rhombohedral lanthanum aluminum oxide in R-3c, Sb_Al defect, most favourable atomic arrangement for each defect charge by DFT (r2SCAN) (remark: rough, as the host's stress is far from linear; not checked against measurements) => ∂(ε(+2/0) − E_VBM)/∂P 36 meV/GPa, d[EC − ε(+2/0)]/dP -42 meV/GPa
α-quartz silicon(IV) oxide in P3221, C_Si–Mg_Si complex, most favourable atomic arrangement for each defect charge by hybrid DFT (HSE06) (remark: depends on the cell's size; not checked against measurements) => ∂(ε(0/-1) − E_VBM)/∂P 109 meV/GPa, d[EC − ε(0/-1)]/dP -4 meV/GPa